[PET-OMat-S (machine-learned potential)] Ni2MnHg (Fm-3m) (remark: doubtful: the cell is unstable against strain in DFT): C11 = 120.2 GPa, C12 = 139.5 GPa, C44 = 63.62 GPa